Computed values

C11b Cr₂Al, +0.5% [001] uniaxial strain; r²SCAN+rVV10; density of states within about 0.2 eV of the Fermi energy 0.769 states/eV per atom; mean Fermi velocity ⟨v_F⟩ 3.071 10⁵ m/s; strain-induced change in total energy 0.201 meV/atom; stress along the uniaxial loading direction (positive for tension) 1.236 GPa